{"compound": "amorphous indium-zinc oxide (1:1 In:Zn)", "system": "O atom (bonded to 1 In and 3 Zn; 2.89 Å from the defect) at an O vacancy with one H 2.3 Å away (charge -1; as H on metal; the missing O was bonded to 1 In and 3 Zn; the metals nearest to the vacant site are In at 1.9 Å, Zn at 2.0 Å, Zn at 2.2 Å, Zn at 2.2 Å and In at 3.0 Å)", "method": "DFT-r2SCAN", "remark": "such values missed their lab check; a learned potential made the glass; it may ionize in a larger cell; metals trap two of the electrons, and in HSE06 such forms are almost never as stable as charge +1", "¹⁷O quadrupole coupling C_Q (eQV_zz/h) [MHz]": 3.58, "quadrupole asymmetry parameter η": 0.71}
{"compound": "clean (111) surface of palladium", "system": "Ru atom (bonded to 7 C, and to 3 Pd of the surface) of intact adsorbed Ru(EtCp)2, surface coverage 0.95 nm⁻²", "method": "PBEsol ΔSCF on r2SCAN+rVV10 geometries", "remark": "its lab check passed, but had no case like this; partly dissociated, with a bond stretched by over 18%; its calibration, in a metal, may not carry over; less sure for a transition metal in a compound", "binding energy of the Ru 3d5/2 photoemission line (zero at the Fermi level, calibrated using one measured line) [eV]": 279.77}